When an In atom (bonded to 4 O; 2.97 Å from the defect) at an O vacancy holding two H (charge +2; as one H on metal and a hydroxyl; the missing O was bonded to 3 In and 1 Zn; nearest metals Zn at 1.7 Å, In at 2.2 Å, In at 2.3 Å, In at 2.5 Å and Zn at 3.0 Å) in amorphous InGaZnO4 (a-InGaZnO4) is calculated with LAK on r2SCAN geometries (remark: such values missed their lab check, which had only other elements; a learned potential made the glass), the quadrupole coupling C_Q of ¹¹⁵In is 268 MHz.